Computed values

Calculations on the reaction O-H* + Ge(OMe)4 → O-Ge(OMe)3* + MeOH (first ligand exchange) on SiO$_2$(101) (α-cristobalite, 4.9 single silanols/nm²) (periodic cell with a 1.63 nm² cross section) with r2SCAN+rVV10 yield a vacuum-referenced highest occupied level of the reacted slab once any volatile product has desorbed of -7.29 eV, a lowest unoccupied eigenvalue of the final-state slab (E$_{vac}$ = 0, any gas-phase product removed) of -1.24 eV and a change in outward dipole moment per cell from the pre-reaction to the post-reaction surface (any gaseous product removed) of 0.60 e Å.